DFT results

Crystal & System & Functional & Remark & Result \\
\hline
Si0.5Ge0.5(100)-(2×1), with one H on each dimer atom, then modified (added HF: 2.4 per nm²) & recoil ejection of H from the surface, kick along the outward normal to the H atom, which has 1 H-Ge bond to the surface and lies 1.66 Å below the highest atom, 1.22 nm² cell at 0 K & PBEsol on r2SCAN geometries & not checked against measurements & neutral H removal energy at frozen geometry 3.19 eV \\
Cu diffusion along the coincidence interface of Ru(0001) with β-Si3N4(0001) & matched at 25:3 surface cells, rotated by 30°, Si3N4 strained by 2.6% and 2.6% & PBEsol & the same calculation in r2SCAN missed its lab check; an idealized interface & energy change on segregation from the lowest-energy site in bulk Ru (negative if energetically favourable) -0.95 eV \\